Simulation summary

Q: What does LDA against the same mixture give for Ra2Mg16Ga (R3m) (compare: mixture)?
A: The energy above the competing phase assemblage in the local-density approximation is 12 meV atom⁻¹.

Q: What does LDA against the same mixture relaxed again give for monoclinic Nb6C5 (compare: mixture)?
A: The energy above the competing phase assemblage in the local-density approximation is -68 meV atom⁻¹.

Q: What does LDA against the same mixture relaxed again give for Ti2ZnN (Cmcm) (compare: mixture)?
A: The energy above the competing phase assemblage in the local-density approximation is -14 meV atom⁻¹.

Q: What does LDA against the same mixture relaxed again give for In6WO12 (R-3) (compare: mixture)?
A: The energy above the competing phase assemblage in the local-density approximation is 6 meV atom⁻¹.

Q: What does LDA against the same mixture relaxed again give for AuTi5N4 (R-3m) (compare: mixture)?
A: The energy above the competing phase assemblage in the local-density approximation is 32 meV atom⁻¹.

Task: estimate the LDA against the same mixture relaxed again result for filled β-Mn-type Mo3Re2C (compare: mixture).
Answer: energy above the competing phase assemblage in the local-density approximation 76 meV atom⁻¹

Task: estimate the LDA against the same mixture relaxed again result for stannite-type Cu2HgGeTe4 (compare: mixture).
Answer: energy above the competing phase assemblage in the local-density approximation 8 meV atom⁻¹

Q: What does LDA against the same mixture relaxed again give for Zr3Cd3O (Fd-3m) (compare: mixture)?
A: The energy above the competing phase assemblage in the local-density approximation is 24 meV atom⁻¹.

Task: estimate the LDA against the same mixture relaxed again result for Y2CoSn6 (Cmmm) (compare: mixture).
Answer: energy above the competing phase assemblage in the local-density approximation -37 meV atom⁻¹

Q: What does LDA against the same mixture relaxed again give for Ba3Ir4In4 (I-43m) (compare: mixture)?
A: The energy above the competing phase assemblage in the local-density approximation is 22 meV atom⁻¹.

Task: estimate the LDA against the same mixture relaxed again result for NbNi6Te2 (I4mm) (compare: mixture).
Answer: energy above the competing phase assemblage in the local-density approximation -15 meV atom⁻¹

Task: estimate the LDA against the same mixture relaxed again result for Co3In2O8 (C2/m) (compare: mixture).
Answer: energy above the competing phase assemblage in the local-density approximation 26 meV atom⁻¹